crystal  case  method  remark  enthalpy minus the summed enthalpies of the isolated reactants, all at 298 K [kJ mol⁻¹]
an intermediate of the gas-phase oxidative addition TaHCp2 + GeH4 → TaH2(GeH3)Cp2  triplet, with both the old and the new bonds  PW6B95-D3(BJ)//ωB97X-D3(BJ)  not checked against measurements; strong spin-orbit coupling is left out  69.7
intermediate of the gas-phase ligand exchange Co(tmeda)Cl2 + AlH(CH3)2 → CoH(tmeda)Cl + Al(CH3)2Cl  quartet, with both the old and the new bonds; tmeda: tetramethylethylenediamine  PBE0-D3(BJ)//ωB97X-D3(BJ)  not checked against measurements  -120.9
intermediate species in the vapor-phase ligand exchange of Ti(CH3)3Br with Al(CH3)3 producing Ti(CH3)4 and Al(CH3)2Br  singlet, with both the old and the new bonds, off the path  r2SCAN-D4//ωB97X-D3(BJ)  not checked against measurements  -21.0
product complex of the gas-phase protolysis Ta((CH3)3CN)(N(CH3)2)3 + CH3CH(CH3)OH → Ta(CH3CH(CH3)O)((CH3)3CN)(N(CH3)2)2 + HN(CH3)2  singlet  ωB97M-V//ωB97X-D3(BJ)  not checked against measurements  -122.3
product adduct in the gas-phase ligand-exchange reaction of SnCl2 with GeH4 to give SnHCl and GeH3Cl  singlet  PW6B95-D3(BJ)//ωB97X-D3(BJ)  not checked against measurements  44.8
the reactant complex of the gas-phase protolysis TaBr5 + CH3CH2OH → Ta(CH3CH2O)Br4 + HBr  singlet  r2SCAN-D4//ωB97X-D3(BJ)  not checked against measurements  -83.5
product complex of the gas-phase abstraction Ni(tmeda)Cl2 + Cl → Ni(CH3N(CH3)CH2CHN(CH3)CH3)Cl2 + HCl  doublet; tmeda: tetramethylethylenediamine  PBE0-D3(BJ)//ωB97X-D3(BJ)  not checked against measurements; spin-contaminated  -115.4
pre-reaction complex of the gas-phase insertion Al(CH3)2Cl + SiHCl → Al(SiHCl2)(CH3)2  singlet  PBE0-D3(BJ)//ωB97X-D3(BJ)  not checked against measurements  -114.2
reactant complex of the gas-phase protolysis WHCp2Cl + HCl → WCp2Cl2 + H2  singlet  r2SCAN-D4//ωB97X-D3(BJ)  not checked against measurements  -35.7
prereaction complex for the ligand exchange WH3(O)F(g) + AlH3(g) → WH4(O)(g) + AlH2F(g)  singlet  PBE0-D3(BJ)//ωB97X-D3(BJ) (ωB97X-V for some structures)  not checked against measurements  -134.2
reactant complex of the gas-phase protolysis Rh(C2H4)2Cp + HBr → Rh(C2H4)2Br + CpH  singlet  r2SCAN-D4//ωB97X-D3(BJ)  not checked against measurements  -32.9
the product complex of the gas-phase reaction Hf(CH3)2Cp2 + SiH(NH2)3 → HfH(CH3)2Cp + Si(NH2)3(cyclo[CHCHCHCHCH])  singlet; second reactant: a molecular model of a hydride on nitride; surface modeled: silicon nitride  PW6B95-D3(BJ)//ωB97X-D3(BJ)  not checked against measurements  86.4
prereaction complex for the ligand exchange WO(CH3)2F2(g) + Al(CH3)3(g) → WO(CH3)3F(g) + Al(CH3)2F(g)  singlet  PW6B95-D3(BJ)//ωB97X-D3(BJ)  not checked against measurements  -57.9
product complex of the gas-phase protolysis Ru(dmpd)2 + HI → Ru(dmpd)I + Hdmpd  singlet; Hdmpd: 2,4-dimethyl-1,3-pentadiene, dmpd: 2,4-dimethylpentadienyl  r2SCAN-D4//ωB97X-D3(BJ)  not checked against measurements  -95.6
reactant complex of the gas-phase abstraction Sc(Me-amd)3 + H → Sc(CH3NC(CH3)NCH2)(Me-amd)2 + H2  doublet; Me-amd: N,N'-dimethylacetamidinate  ωB97M-V//ωB97X-D3(BJ)  not checked against measurements  0.9
intermediate of the gas-phase reaction Ru(C2H5)Cp(CO)2 + Si(OH)(OSiH3)3 → Ru(C2H5)(OH)(CO)2 + Si(OSiH3)3(cyclo[CHCHCHCHCH])  singlet, with both the old and the new bonds; second reactant: a molecular model of a lone silanol; surface modeled: silica  ωB97M-V//ωB97X-D3(BJ)  not checked against measurements  123.8
reactant complex of the gas-phase ligand exchange ScCp2Cl + Si2H6 → ScHCp2 + SiH3SiH2Cl  singlet  PW6B95-D3(BJ)//ωB97X-D3(BJ)  not checked against measurements  -37.7
intermediate of the gas-phase ligand exchange Hf(N(CH3)2)4 + SiH2Cl2 → Hf(N(CH3)2)3Cl + SiH2ClN(CH3)2  singlet, with both the old and the new bonds  PBE0-D3(BJ)//ωB97X-D3(BJ)  not checked against measurements  -55.6
intermediate of the gas-phase ligand exchange Rh(MeCp)(chd) + Al(CH3)3 → Rh(CH3)(chd) + Al(MeCp)(CH3)2  singlet, with both the old and the new bonds; chd: 1,3-cyclohexadiene  r2SCAN-D4//ωB97X-D3(BJ)  not checked against measurements  17.1
reactant complex of the gas-phase addition WOF4 + SiH3N(CH3)2 → W(N(CH3)2)(SiH3O)F4  singlet  r2SCAN-D4//ωB97X-D3(BJ)  not checked against measurements  -55.9
intermediate species formed as PtF6 and CH3CH2OH undergo gas-phase protonolysis to Pt(CH3CH2O)F5 and HF  triplet, whose only reacting bonds are the old Pt-F and the new H-F  r2SCAN-D4//ωB97X-D3(BJ)  not checked against measurements; strong spin-orbit coupling is left out  -12.9
product complex of the gas-phase protolysis Rh(EtCp)(CO)2 + CH3CH2OH → Rh(CH3CH2O)(CO)2 + EtCpH  singlet; EtCpH: 1-ethylcyclopentadiene  r2SCAN-D4//ωB97X-D3(BJ)  not checked against measurements  52.7
the reactant complex of the gas-phase ligand exchange Hf(N(CH3)2)4 + Al(CH3)2Cl → Hf(N(CH3)2)3Cl + Al(N(CH3)2)(CH3)2  singlet  PBE0-D3(BJ)//ωB97X-D3(BJ)  not checked against measurements  -126.9
the reactant complex of the gas-phase ligand exchange WOF4 + SiH2Cl2 → WH(O)F3 + SiHCl2F  singlet  PBE0-D3(BJ)//ωB97X-D3(BJ)  not checked against measurements  -24.5